According to LDA, B2 Mg1 N6 Zn5 (I4/mmm) has an average DOS within approximately ±0.4 eV of the Fermi level of 0.050 states/eV per atom.

At the optPBE-vdW level, a C_i[0] center in Hf1 Ni2 Rh1 (P4/mmm) (32 atoms/cell) shows an average DOS within approximately ±0.4 eV of the Fermi level of 0.595 states/eV per atom, a total magnetization of the cell of 0.000 μ_B and a maximum atom-resolved spin moment of 0.000 μ_B.

According to AM05, an In_Au[0] center in Au1 In1 Ni2 (P4/mmm) (32 atoms/cell) (remark: doubtful: the average over energy may be far from the value at the Fermi level itself, and can even change the other way) has an average DOS within approximately ±0.4 eV of the Fermi level of 0.461 states/eV per atom.

At the LDA level, Bi3 Se4 (R-3m) shows an average DOS within approximately ±0.4 eV of the Fermi level of 0.400 states/eV per atom.

According to HSE03, a v_Zn[0] center (site 3 of 3) in Cu6 In1 Zn6 (C2/m) (26 atoms/cell) has an average DOS within approximately ±0.4 eV of the Fermi level of 0.230 states/eV per atom.

At the optB88-vdW level, a Cd_Sb center (site 3 of 3) in La4 Ni3 Sb8 (Fmm2) (1 out of 16) shows an average DOS within approximately ±0.4 eV of the Fermi level of 0.570 states/eV per atom.

According to HSE06, a v_Bi[0] center in Bi1 Pd1 Ti6 (Pm-3) (32 atoms/cell) has an average DOS within approximately ±0.4 eV of the Fermi level of 0.786 states/eV per atom.

According to TM, Fe3 Ni4 Pt1 (I4/mmm) has an average DOS within approximately ±0.4 eV of the Fermi level of 0.770 states/eV per atom, a spin polarisation near the Fermi level of -58.70 % and a maximum atom-resolved spin moment of 2.899 μ_B.